Calculated properties

Formula & Space group & Functional & Result \\
\hline
VTaCSe2 & P3m1 & r2SCAN+SOC & density of states N(E) averaged over approximately E$_F$ ± 0.2 eV 0.220 states/eV per atom \\
Ag$_2$PtHf & I4/mmm & hybrid DFT (HSE06) & formation energy from the elements -0.42 eV atom⁻¹ \\